a mean-field microkinetic model on rev-vdW-DF2 (worse than guessing on published processes) gives thermal atomic layer deposition of ruthenium on Ru(0001) from alternating pulses of Ru(p-cymene)(tmm) and HCOOH (doses: 10 Pa for 2 s then 100 Pa for 10 s, with 5 s purges, cymene: p-cymene, tmm: trimethylenemethane) (remark: this model missed its lab check; the model has no sink for the precursor's carbon, so any that stays limits growth; self-limited growth) a net Ru growth per cycle (400 °C) of 1.3 atoms/nm².